According to DFT-r2SCAN, AgAuF4 in I4/mcm (-1% biaxial strain in the (001) plane) has a strain energy of 0.744 meV atom⁻¹ and a ⟨σ∥⟩ (tension positive) of -0.538 GPa.

According to DFT (LDA), boron nitride in No. 187 (uniaxial strain ε = -1% along [11-20]) has a strain energy of 2.386 meV atom⁻¹ and a stress along the uniaxial loading direction (positive for tension) of -9.137 GPa.

According to DFT-PBEsol, Ti3VSi4 in No. 47 (uniaxial strain ε = -2.4% along [100]) (remark: doubtful) has a strain energy of 3.890 meV atom⁻¹.

According to Stillinger-Weber (force field), Cd5Zn2SSe6 in No. 160 (under biaxial strain of +1.5% in the (10-10) plane) has a strain energy of 3.983 meV atom⁻¹ and a ⟨σ∥⟩ (tension positive) of 1.637 GPa.

At the DFT-r2SCAN level, InGaAsSb in No. 25 (under biaxial strain of +1.5% in the (010) plane) shows a strain energy of 4.309 meV atom⁻¹ and a ⟨σ∥⟩ (tension positive) of 1.629 GPa.

At the Vashishta (force field) level, wurtzite indium phosphide (uniaxial strain ε = +3.6% along [0001]) shows a strain energy of 11.04 meV atom⁻¹ and a stress along the uniaxial loading direction (positive for tension) of 3.893 GPa.

According to Stillinger-Weber (force field), HgZnSTe in P3m1 (+1.5% biaxial strain in the (0001) plane) has a strain energy of 3.811 meV atom⁻¹ and a ⟨σ∥⟩ (tension positive) of 1.479 GPa.

At the PET-OMAD-S (machine-learned potential) level, fluorite-type Al2Cu (under biaxial strain of -1% in the (001) plane) shows a strain energy of 1.689 meV atom⁻¹ and a ⟨σ∥⟩ (tension positive) of -1.724 GPa.

According to RPBE, ZrO2 in P42/nmc (+1.2% uniaxial strain along [001]) has a strain energy of 1.048 meV atom⁻¹ and a stress along the uniaxial loading direction (positive for tension) of 2.347 GPa.

According to DFT-PBEsol, YScInN3 in No. 44 (under biaxial strain of -0.8% in the (001) plane) has a strain energy of 2.233 meV atom⁻¹ and a ⟨σ∥⟩ (tension positive) of -3.184 GPa.

According to PET-OMAD-S (machine-learned potential), zirconium diarsenide in No. 62 (under biaxial strain of +1.5% in the (100) plane) has a strain energy of 5.648 meV atom⁻¹ and a ⟨σ∥⟩ (tension positive) of 3.165 GPa.

At the DFT-PBE level, Ga4SnO8 in No. 12 (under biaxial strain of +1.5% in the (100) plane) shows a strain energy of 4.403 meV atom⁻¹ and a ⟨σ∥⟩ (tension positive) of 4.000 GPa.

According to MS2, indium nitride in No. 216 (uniaxial strain ε = +3% along [110]) has a strain energy of 5.551 meV atom⁻¹ and a stress along the uniaxial loading direction (positive for tension) of 3.986 GPa.

At the DFT-PBE level, ferroelectric sodium nitrite (uniaxial strain ε = -1% along [010]) shows a strain energy of 0.292 meV atom⁻¹ and a stress along the uniaxial loading direction (positive for tension) of -0.523 GPa.

According to GFN1-xTB (tight binding), NbTi3O8 in No. 12 (+2.4% biaxial strain parallel to (100), zero out-of-plane strain) has a strain energy of 10.76 meV atom⁻¹ and a ⟨σ∥⟩ (tension positive) of 7.005 GPa.

According to PET-OMat-S (machine-learned potential), NbMo3N4 in No. 187 (under biaxial strain of +1% in the (0001) plane) has a strain energy of 3.692 meV atom⁻¹ and a ⟨σ∥⟩ (tension positive) of 5.581 GPa.